Calculated properties

| Formula | Space group | Theory | Density of states at the Fermi level [per eV per atom] |
|---|---|---|---|
| Sr₃Mg₂Au₃In | #38 | DFT (r2SCAN) | 0.56 |